{"formula": "Nb3TaN5 (010) surface", "sg": "Cm", "xc": "DFT (PBEsol)", "surface energy γ [J/m2]": 1.46}
{"formula": "PtNiV", "sg": "Ama2", "xc": "r2SCAN meta-GGA", "atomic volume [A^3/atom]": 12.9}